Relaxed structures from a DFT study of these cases:
- P on Si's site with added H near the interface of pseudomorphic Si0.5Ge0.5 on Si(001)
- P on Si's site near the interface of pseudomorphic Si0.5Ge0.5 on Si(001)

They can include metastable forms and reference structures, such as a clean host or a free molecule. Learned potentials proposed many of the starting structures, and made any amorphous part.

A periodic cell (Ge60HPSi179), relaxed in r2SCAN:
241
Lattice="12.174 0 0 0 12.174 0 0 0 33.1968" pbc="T T T"
Ge 7.909 0.595 0.701
Si 11.589 1.817 0.685
Si 3.044 3.022 0.739
Si 6.674 4.265 0.681
Ge 10.345 5.47 0.677
Ge 1.833 6.67 0.725
Si 5.465 7.963 0.698
Ge 9.116 9.161 0.712
Ge 0.626 10.31 0.709
Si 4.267 11.571 0.735
Ge 0.024 0.02 2.12
Si 3.652 1.208 2.12
Ge 7.25 2.452 2.117
Ge 10.995 3.627 2.109
Si 2.414 4.816 2.12
Ge 6.074 6.108 2.062
Ge 9.785 7.316 2.138
Si 1.227 8.496 2.132
Si 4.892 9.762 2.105
Si 8.48 10.961 2.134
Si 1.862 0.614 3.521
Si 5.444 1.792 3.525
Ge 9.125 3.043 3.528
Si 0.625 4.258 3.527
Ge 4.229 5.476 3.507
Ge 7.898 6.729 3.534
Si 11.634 7.88 3.525
Ge 3.056 9.149 3.516
Si 6.681 10.363 3.518
Ge 10.317 11.557 3.515
Si 6.079 -0.001 4.907
Ge 1.222 2.428 4.948
Ge 4.861 3.62 4.949
Si 0.022 6.066 4.894
Si 3.646 7.306 4.907
Si 7.285 8.563 4.902
Ge 10.991 9.702 4.912
Si 2.465 11.005 4.91
Ge 9.723 1.213 4.996
Ge 8.495 4.873 4.97
Si 7.848 0.619 6.333
Ge 1.842 6.662 6.316
Ge 5.472 7.905 6.294
Ge 9.12 9.093 6.326
Ge 0.643 10.421 6.337
Si 4.265 11.598 6.283
Si 11.574 1.818 6.378
Si 3.035 3.057 6.368
Si 6.684 4.222 6.359
Ge 10.392 5.479 6.351
Ge 3.657 1.218 7.748
Si 7.263 2.417 7.722
Si 10.988 3.629 7.729
Ge 1.203 8.526 7.738
Ge 4.852 9.779 7.703
Ge 8.549 10.99 7.726
Si 0.007 0.041 7.785
Si 2.46 4.851 7.75
Ge 6.079 6.054 7.756
Si 9.719 7.282 7.758
Si 5.483 1.868 9.149
Ge 9.129 3.019 9.084
Si 7.92 6.696 9.123
Si 10.38 11.552 9.141
Si 1.819 0.623 9.162
Ge 0.625 4.243 9.159
Si 4.241 5.447 9.154
Ge 11.526 7.908 9.179
Ge 3.034 9.155 9.178
Ge 6.699 10.371 9.15
Si 4.834 3.646 10.539
Ge 8.514 4.876 10.519
Si 2.404 11 10.535
Ge 6.108 0.065 10.575
Ge 9.74 1.185 10.554
Si 1.262 2.42 10.571
Si 0.033 6.085 10.561
Ge 3.654 7.268 10.583
Ge 7.314 8.5 10.562
Si 10.916 9.758 10.552
Ge 10.37 5.504 11.943
Ge 0.588 10.368 11.934
Ge 4.216 11.607 11.948
Si 7.935 0.623 12.006
Ge 11.607 1.807 11.975
Si 3.048 3.056 11.956
Ge 6.667 4.23 11.956
Si 1.813 6.649 11.972
Si 5.49 7.885 11.961
Si 9.124 9.188 11.955
Si 3.643 1.264 13.345
Ge 4.888 9.727 13.33
Si 7.334 2.429 13.372
Ge 10.96 3.666 13.399
Si 2.432 4.857 13.361
Ge 6.063 6.09 13.412
Ge 9.692 7.352 13.366
Ge 1.2 8.493 13.352
Si 8.559 10.984 13.354
Si 12.165 12.149 13.39
Ge 1.836 0.614 14.748
Ge 5.474 1.84 14.761
Si 9.104 3.079 14.766
Si 0.634 4.282 14.755
Si 4.216 5.46 14.787
Si 7.909 6.687 14.794
Ge 11.518 7.974 14.828
Ge 3.065 9.079 14.78
Ge 6.734 10.371 14.761
Si 10.36 11.55 14.754
Ge 9.739 1.226 16.127
Si 6.084 0.008 16.163
Ge 1.216 2.47 16.183
Si 4.866 3.678 16.166
Si 8.518 4.879 16.156
Ge 0.003 6.078 16.187
Si 3.652 7.258 16.191
Ge 7.347 8.519 16.214
Si 10.888 9.801 16.237
Ge 2.455 10.939 16.205
Si 7.883 0.647 17.5
Si 6.692 4.286 17.52
Si 11.553 1.835 17.567
Si 3.078 3.058 17.556
Si 10.316 5.475 17.559
Si 1.845 6.695 17.575
Si 5.47 7.889 17.55
Si 0.579 10.351 17.557
Si 4.31 11.576 17.581
Si 9.084 9.267 17.687
Si 0.018 0.006 18.912
Si 3.662 1.228 18.918
Si 7.3 2.458 18.876
Si 10.94 3.658 18.922
Si 2.444 4.865 18.927
Si 6.082 6.08 18.912
Si 9.735 7.34 18.893
Si 1.205 8.524 18.911
Si 4.841 9.698 18.925
Si 8.408 11.213 19.13
H 7.858 0.218 20.147
Si 5.499 1.818 20.25
Si 1.837 0.612 20.275
Si 9.119 3.031 20.271
Si 0.607 4.252 20.273
Si 4.271 5.458 20.285
Si 7.921 6.687 20.25
Si 11.562 7.895 20.275
Si 3.018 9.123 20.296
P 6.615 10.239 20.305
Si 10.408 11.578 20.309
Si 9.761 1.222 21.648
Si 1.224 2.433 21.639
Si 4.88 3.627 21.643
Si 8.521 4.864 21.632
Si 0.001 6.076 21.637
Si 3.644 7.286 21.639
Si 7.277 8.477 21.643
Si 10.974 9.728 21.633
Si 2.435 10.96 21.644
Si 6.142 12.142 21.575
Si 7.936 0.583 22.986
Si 11.575 1.839 23.008
Si 3.049 3.036 22.997
Si 6.702 4.25 22.997
Si 10.347 5.472 22.994
Si 1.82 6.686 23.003
Si 5.454 7.9 23.013
Si 9.124 9.145 22.978
Si 0.611 10.344 23.006
Si 4.292 11.555 22.966
Si 3.667 1.202 24.341
Si 7.304 2.413 24.347
Si 9.727 7.304 24.341
Si 0.002 0.002 24.36
Si 10.963 3.657 24.367
Si 2.438 4.862 24.361
Si 6.09 6.072 24.363
Si 1.219 8.518 24.362
Si 4.866 9.74 24.358
Si 8.523 10.95 24.368
Si 1.837 0.604 25.709
Si 5.479 1.819 25.713
Si 9.132 3.03 25.712
Si 0.612 4.266 25.726
Si 4.261 5.471 25.722
Si 7.915 6.69 25.719
Si 11.556 7.916 25.711
Si 3.044 9.127 25.72
Si 6.693 10.338 25.721
Si 10.353 11.562 25.722
Si 9.741 1.213 27.083
Si 1.225 2.433 27.075
Si 4.874 3.643 27.078
Si 8.522 4.857 27.076
Si 12.17 6.093 27.08
Si 3.652 7.3 27.078
Si 7.304 8.514 27.081
Si 10.956 9.737 27.084
Si 2.438 10.956 27.076
Si 6.087 12.169 27.077
Si 7.91 0.604 28.44
Si 11.574 1.823 28.438
Si 3.047 3.043 28.44
Si 6.698 4.252 28.442
Si 10.346 5.472 28.439
Si 1.824 6.701 28.442
Si 5.476 7.902 28.438
Si 9.127 9.128 28.444
Si 0.614 10.35 28.437
Si 4.261 11.563 28.438
Si 0.013 0.001 29.802
Si 3.652 1.215 29.801
Si 7.301 2.424 29.808
Si 10.963 3.647 29.802
Si 2.439 4.872 29.799
Si 6.082 6.077 29.801
Si 9.73 7.298 29.801
Si 1.22 8.53 29.802
Si 4.87 9.732 29.791
Si 8.519 10.957 29.805
Si 11.561 7.915 31.15
Si 1.838 0.604 31.174
Si 5.467 1.825 31.171
Si 9.133 3.033 31.159
Si 0.621 4.252 31.16
Si 4.26 5.477 31.173
Si 7.9 6.692 31.163
Si 3.051 9.132 31.163
Si 6.685 10.346 31.157
Si 10.357 11.57 31.153
Si 9.767 1.218 32.524
Si 1.237 2.433 32.537
Si 4.847 3.646 32.542
Si 8.488 4.851 32.51
Si 0.007 6.088 32.492
Si 3.669 7.316 32.527
Si 7.279 8.52 32.518
Si 10.956 9.743 32.503
Si 2.473 10.956 32.535
Si 6.058 12.162 32.521

A periodic cell (Ge60HPSi179), relaxed in r2SCAN:
241
Lattice="12.174 0 0 0 12.174 0 0 0 33.1968" pbc="T T T"
Ge 7.908 0.593 0.702
Si 11.59 1.816 0.687
Si 3.045 3.021 0.742
Si 6.676 4.263 0.683
Ge 10.345 5.469 0.678
Ge 1.835 6.67 0.727
Si 5.467 7.962 0.699
Ge 9.117 9.16 0.711
Ge 0.627 10.308 0.71
Si 4.268 11.57 0.736
Ge 0.024 0.019 2.12
Si 3.653 1.206 2.121
Ge 7.251 2.451 2.118
Ge 10.996 3.627 2.109
Si 2.415 4.816 2.121
Ge 6.076 6.108 2.063
Ge 9.785 7.315 2.138
Si 1.228 8.496 2.133
Si 4.893 9.761 2.106
Si 8.48 10.96 2.135
Si 1.862 0.614 3.521
Si 5.444 1.793 3.525
Ge 9.126 3.043 3.528
Si 0.625 4.259 3.527
Ge 4.23 5.477 3.507
Ge 7.899 6.73 3.534
Si 11.634 7.881 3.525
Ge 3.056 9.15 3.516
Si 6.682 10.363 3.518
Ge 10.317 11.557 3.515
Si 6.08 -0.001 4.906
Ge 1.223 2.429 4.947
Ge 4.861 3.621 4.948
Si 0.022 6.066 4.894
Si 3.647 7.307 4.907
Si 7.285 8.564 4.902
Ge 10.992 9.703 4.911
Si 2.465 11.005 4.91
Ge 9.723 1.213 4.995
Ge 8.496 4.874 4.969
Si 7.848 0.62 6.331
Ge 1.842 6.664 6.315
Ge 5.472 7.907 6.293
Ge 9.12 9.094 6.326
Ge 0.643 10.422 6.337
Si 4.264 11.6 6.282
Si 11.574 1.819 6.376
Si 3.035 3.059 6.367
Si 6.684 4.223 6.357
Ge 10.392 5.481 6.35
Ge 3.655 1.22 7.746
Si 7.261 2.419 7.719
Si 10.989 3.63 7.726
Si 2.461 4.854 7.748
Ge 1.202 8.527 7.738
Ge 4.851 9.781 7.702
Ge 8.548 10.992 7.724
Si 0.006 0.043 7.785
Ge 6.081 6.056 7.754
Si 9.719 7.284 7.758
Si 5.482 1.87 9.145
Ge 9.127 3.022 9.078
Si 7.92 6.699 9.122
Ge 6.698 10.374 9.149
Si 10.379 11.555 9.14
Si 1.818 0.627 9.16
Ge 0.627 4.245 9.156
Si 4.243 5.45 9.15
Ge 11.525 7.908 9.179
Ge 3.033 9.158 9.178
Ge 9.737 1.19 10.548
Si 4.832 3.647 10.534
Ge 8.515 4.877 10.514
Si 10.915 9.76 10.55
Si 2.402 11.005 10.534
Ge 6.107 0.069 10.573
Si 1.263 2.425 10.571
Si 0.034 6.083 10.559
Ge 3.658 7.27 10.579
Ge 7.312 8.504 10.561
Ge 6.667 4.229 11.947
Ge 10.371 5.498 11.94
Ge 0.584 10.373 11.932
Ge 4.213 11.614 11.947
Si 7.934 0.628 12.003
Ge 11.601 1.815 11.967
Si 3.049 3.06 11.957
Si 1.819 6.645 11.965
Si 5.49 7.891 11.962
Si 9.123 9.19 11.952
Si 3.645 1.269 13.348
Ge 1.213 8.493 13.335
Ge 4.883 9.736 13.331
Si 8.559 10.988 13.349
Si 7.333 2.434 13.37
Ge 10.958 3.663 13.405
Si 2.432 4.859 13.364
Ge 6.058 6.085 13.403
Ge 9.693 7.348 13.356
Si 12.157 12.161 13.381
Ge 1.824 0.628 14.736
Ge 5.478 1.852 14.764
Si 9.098 3.077 14.774
Si 0.632 4.285 14.759
Si 4.216 5.463 14.789
Si 7.909 6.667 14.777
Ge 11.538 7.954 14.799
Ge 3.061 9.085 14.783
Ge 6.731 10.389 14.757
Si 10.354 11.565 14.751
Ge 9.727 1.229 16.149
Si 6.08 0.02 16.172
Ge 1.213 2.474 16.187
Si 4.866 3.685 16.177
Si 8.515 4.876 16.166
Ge 0.005 6.079 16.194
Si 3.655 7.263 16.191
Ge 7.316 8.5 16.171
Si 10.94 9.796 16.184
Ge 2.433 10.956 16.188
Si 7.875 0.637 17.544
Si 6.689 4.296 17.54
Si 11.546 1.844 17.573
Si 3.073 3.063 17.561
Si 10.313 5.481 17.565
Si 1.85 6.7 17.575
Si 5.473 7.885 17.556
Si 9.149 9.13 17.56
Si 0.58 10.359 17.567
Si 4.28 11.599 17.551
Si 12.143 0.008 18.921
Si 3.651 1.23 18.922
Si 7.289 2.464 18.908
Si 10.934 3.666 18.929
Si 2.447 4.871 18.93
Si 6.119 6.106 18.947
Si 9.723 7.31 18.94
Si 1.233 8.534 18.915
Si 4.868 9.748 18.873
Si 8.506 10.976 18.875
P 6.682 10.38 20.162
Si 1.813 0.61 20.272
Si 5.488 1.802 20.28
Si 9.102 3.087 20.287
Si 0.605 4.264 20.276
Si 4.279 5.465 20.28
Si 7.87 6.859 20.348
Si 11.578 7.91 20.272
Si 3.065 9.138 20.291
Si 10.314 11.573 20.297
Si 9.729 1.248 21.639
Si 1.215 2.436 21.637
Si 4.88 3.634 21.644
Si 8.493 4.945 21.624
Si 12.169 6.086 21.643
Si 3.645 7.281 21.64
Si 10.973 9.735 21.636
Si 2.433 10.964 21.639
Si 6.113 12.111 21.626
Si 7.213 8.802 21.827
H 6.763 10.149 22.645
Si 7.934 0.574 22.992
Si 11.568 1.82 22.999
Si 3.046 3.038 22.995
Si 6.705 4.252 22.995
Si 10.34 5.466 22.993
Si 1.818 6.691 23.001
Si 5.43 7.868 23.037
Si 9.199 9.122 23.038
Si 0.615 10.347 23.001
Si 4.269 11.533 22.989
Si 3.666 1.206 24.341
Si 7.308 2.415 24.341
Si 10.956 3.645 24.357
Si 2.437 4.863 24.359
Si 6.084 6.053 24.372
Si 9.758 7.277 24.372
Si 1.216 8.518 24.365
Si 4.856 9.716 24.37
Si 8.551 10.943 24.374
Si 0.002 12.17 24.364
Si 1.838 0.603 25.71
Si 5.485 1.815 25.711
Si 9.132 3.026 25.714
Si 0.609 4.258 25.719
Si 4.257 5.462 25.732
Si 7.914 6.684 25.72
Si 11.571 7.905 25.734
Si 3.034 9.129 25.734
Si 6.7 10.332 25.706
Si 10.357 11.568 25.74
Si 9.749 1.217 27.095
Si 1.226 2.432 27.075
Si 4.873 3.634 27.083
Si 8.522 4.854 27.078
Si 0.007 6.08 27.092
Si 3.647 7.295 27.083
Si 7.305 8.513 27.079
Si 10.96 9.735 27.092
Si 2.43 10.955 27.085
Si 6.092 12.159 27.07
Si 7.911 0.6 28.439
Si 11.579 1.826 28.446
Si 3.048 3.034 28.444
Si 6.698 4.246 28.444
Si 10.348 5.467 28.442
Si 5.477 7.899 28.435
Si 9.127 9.124 28.444
Si 0.612 10.349 28.448
Si 4.264 11.559 28.435
Si 1.831 6.689 28.453
Si 0.012 0 29.809
Si 3.654 1.208 29.803
Si 7.301 2.42 29.809
Si 10.966 3.647 29.809
Si 2.445 4.863 29.808
Si 6.083 6.074 29.799
Si 9.732 7.294 29.801
Si 1.222 8.524 29.806
Si 4.87 9.727 29.789
Si 8.52 10.954 29.805
Si 1.839 0.6 31.178
Si 5.468 1.822 31.172
Si 9.134 3.031 31.162
Si 0.624 4.25 31.166
Si 4.265 5.473 31.177
Si 7.901 6.689 31.163
Si 11.562 7.912 31.152
Si 3.053 9.128 31.164
Si 6.686 10.343 31.156
Si 10.355 11.569 31.156
Si 9.767 1.216 32.527
Si 1.239 2.429 32.541
Si 4.85 3.642 32.546
Si 8.489 4.849 32.51
Si 0.009 6.088 32.496
Si 3.672 7.313 32.529
Si 7.28 8.518 32.518
Si 10.956 9.741 32.504
Si 2.474 10.952 32.537
Si 6.058 12.159 32.521

A periodic cell (Ge60HPSi179, charge +2), relaxed in HSE06:
241
Lattice="12.174 0 0 0 12.174 0 0 0 33.1968" pbc="T T T"
Ge 7.907 0.596 0.697
Si 11.591 1.817 0.679
Si 3.043 3.02 0.737
Si 6.672 4.266 0.675
Ge 10.345 5.47 0.673
Ge 1.833 6.668 0.721
Si 5.463 7.967 0.693
Ge 9.115 9.162 0.708
Ge 0.627 10.31 0.704
Si 4.266 11.572 0.732
Ge 0.024 0.021 2.115
Si 3.651 1.207 2.115
Ge 7.247 2.454 2.112
Ge 10.996 3.627 2.103
Si 2.412 4.814 2.115
Ge 6.072 6.111 2.054
Ge 9.786 7.318 2.134
Si 1.228 8.496 2.127
Si 4.892 9.764 2.099
Si 8.477 10.962 2.13
Si 1.862 0.617 3.515
Si 5.44 1.792 3.519
Ge 9.124 3.044 3.523
Si 0.625 4.259 3.522
Ge 4.228 5.476 3.5
Ge 7.896 6.732 3.527
Si 11.637 7.881 3.519
Ge 3.056 9.153 3.509
Si 6.678 10.366 3.511
Ge 10.315 11.559 3.509
Si 6.078 0.001 4.897
Ge 1.221 2.43 4.943
Ge 4.859 3.62 4.942
Si 0.023 6.066 4.886
Si 3.644 7.308 4.898
Si 7.282 8.568 4.894
Ge 10.993 9.703 4.904
Si 2.465 11.009 4.903
Ge 9.721 1.215 4.992
Ge 8.493 4.876 4.964
Si 7.843 0.621 6.324
Ge 10.392 5.482 6.343
Ge 1.841 6.663 6.308
Ge 5.471 7.907 6.285
Ge 9.119 9.093 6.317
Ge 0.643 10.427 6.331
Si 4.264 11.604 6.272
Si 11.573 1.819 6.373
Si 3.033 3.06 6.363
Si 6.682 4.221 6.352
Ge 3.654 1.22 7.739
Si 7.258 2.418 7.712
Si 10.99 3.631 7.719
Si 2.461 4.854 7.743
Ge 6.077 6.055 7.747
Ge 1.199 8.528 7.729
Ge 4.849 9.784 7.691
Ge 8.549 10.993 7.715
Si 0.006 0.046 7.782
Si 9.716 7.283 7.752
Si 5.48 1.873 9.139
Ge 9.126 3.018 9.069
Si 4.241 5.448 9.145
Si 7.917 6.699 9.114
Ge 6.697 10.376 9.139
Si 10.38 11.554 9.133
Si 1.817 0.63 9.155
Ge 0.626 4.245 9.15
Ge 11.523 7.908 9.174
Ge 3.031 9.161 9.168
Ge 9.738 1.187 10.543
Si 4.828 3.647 10.527
Ge 8.512 4.876 10.504
Si 10.911 9.76 10.544
Si 2.399 11.007 10.525
Ge 6.108 0.071 10.564
Si 1.265 2.426 10.565
Si 0.034 6.083 10.555
Ge 3.656 7.273 10.57
Ge 7.31 8.504 10.552
Ge 6.663 4.229 11.94
Ge 10.367 5.496 11.933
Si 9.12 9.192 11.944
Ge 0.582 10.374 11.924
Ge 4.213 11.615 11.936
Si 7.934 0.628 11.998
Ge 11.605 1.811 11.963
Si 3.047 3.063 11.95
Si 1.819 6.648 11.957
Si 5.489 7.888 11.955
Si 3.639 1.269 13.335
Ge 9.688 7.349 13.347
Ge 1.209 8.496 13.33
Ge 4.882 9.735 13.321
Si 8.558 10.989 13.341
Si 7.331 2.433 13.361
Ge 10.956 3.659 13.399
Si 2.438 4.867 13.353
Ge 6.053 6.083 13.4
Si 12.161 12.158 13.381
Ge 1.832 0.62 14.739
Ge 5.469 1.854 14.748
Si 0.637 4.295 14.737
Ge 6.731 10.386 14.749
Si 10.351 11.564 14.741
Si 9.091 3.072 14.767
Si 4.213 5.468 14.791
Si 7.908 6.664 14.772
Ge 11.53 7.957 14.794
Ge 3.062 9.08 14.778
Ge 9.719 1.219 16.144
Si 6.057 0.018 16.154
Ge 1.231 2.492 16.16
Si 4.859 3.681 16.165
Si 8.515 4.872 16.156
Ge 0.014 6.083 16.181
Si 3.656 7.269 16.198
Ge 7.313 8.498 16.169
Si 10.933 9.803 16.18
Ge 2.447 10.945 16.2
Si 7.84 0.64 17.527
Si 11.552 1.883 17.529
Si 6.686 4.283 17.517
Si 10.324 5.467 17.542
Si 3.075 3.068 17.561
Si 1.85 6.7 17.577
Si 5.475 7.896 17.566
Si 9.147 9.131 17.562
Si 0.572 10.352 17.56
Si 4.295 11.59 17.576
Si 0.023 0.059 18.855
Si 3.644 1.229 18.92
Si 7.283 2.465 18.901
Si 10.942 3.669 18.925
Si 2.448 4.872 18.933
Si 6.082 6.078 18.918
Si 9.753 7.302 18.913
Si 1.24 8.537 18.915
Si 4.877 9.74 18.922
Si 8.433 10.964 18.866
Si 10.222 11.889 20.074
Si 1.818 0.612 20.288
Si 5.474 1.828 20.265
Si 9.097 3.102 20.268
Si 0.617 4.238 20.274
Si 4.273 5.46 20.292
Si 7.911 6.714 20.254
Si 11.614 7.822 20.263
Si 3.059 9.126 20.303
P 6.685 10.35 20.289
H 10.706 10.639 20.91
Si 1.223 2.431 21.647
Si 3.656 7.285 21.646
Si 7.294 8.527 21.628
Si 2.434 10.952 21.636
Si 6.08 12.169 21.632
Si 9.704 1.317 21.684
Si 4.875 3.638 21.66
Si 8.506 4.909 21.655
Si 0.024 6.032 21.667
Si 11.068 9.425 21.872
Si 7.906 0.588 23.007
Si 11.58 1.83 23.013
Si 3.045 3.038 23.01
Si 6.696 4.26 23.011
Si 10.349 5.465 23.01
Si 1.839 6.68 23.017
Si 5.465 7.923 23.004
Si 4.256 11.546 23.002
Si 9.083 9.111 23.058
Si 0.673 10.34 23.075
Si 12.164 0.002 24.383
Si 3.663 1.215 24.359
Si 7.296 2.427 24.365
Si 10.956 3.645 24.379
Si 2.442 4.858 24.377
Si 6.095 6.089 24.364
Si 9.729 7.268 24.393
Si 1.242 8.487 24.406
Si 4.871 9.736 24.375
Si 8.527 10.964 24.393
Si 1.835 0.605 25.721
Si 5.478 1.82 25.729
Si 9.129 3.024 25.728
Si 0.611 4.26 25.732
Si 4.267 5.478 25.727
Si 7.904 6.676 25.75
Si 11.561 7.91 25.74
Si 6.693 10.342 25.737
Si 3.06 9.121 25.751
Si 10.352 11.561 25.75
Si 9.74 1.214 27.102
Si 1.224 2.433 27.084
Si 4.877 3.649 27.085
Si 8.519 4.846 27.096
Si 12.171 6.08 27.096
Si 3.659 7.292 27.098
Si 7.305 8.514 27.095
Si 10.956 9.732 27.102
Si 2.437 10.957 27.087
Si 6.087 12.171 27.09
Si 11.576 1.822 28.448
Si 3.049 3.045 28.443
Si 0.615 10.349 28.447
Si 4.26 11.563 28.446
Si 7.909 0.602 28.453
Si 6.695 4.245 28.456
Si 10.345 5.466 28.451
Si 1.825 6.696 28.451
Si 5.48 7.901 28.451
Si 9.125 9.126 28.456
Si 0.014 0 29.808
Si 3.652 1.218 29.803
Si 7.299 2.42 29.818
Si 10.964 3.644 29.81
Si 2.441 4.87 29.805
Si 6.084 6.074 29.808
Si 9.729 7.293 29.807
Si 1.22 8.527 29.806
Si 4.868 9.731 29.795
Si 8.519 10.956 29.813
Si 11.561 7.914 31.149
Si 1.84 0.604 31.175
Si 5.464 1.824 31.175
Si 9.133 3.031 31.163
Si 0.622 4.25 31.162
Si 4.26 5.476 31.176
Si 7.9 6.69 31.167
Si 3.05 9.131 31.163
Si 6.683 10.345 31.159
Si 10.357 11.57 31.154
Si 9.768 1.217 32.523
Si 1.238 2.432 32.536
Si 4.845 3.645 32.542
Si 8.487 4.849 32.508
Si 0.007 6.088 32.488
Si 3.669 7.316 32.525
Si 7.278 8.52 32.516
Si 10.955 9.743 32.499
Si 2.475 10.956 32.532
Si 6.055 12.161 32.52
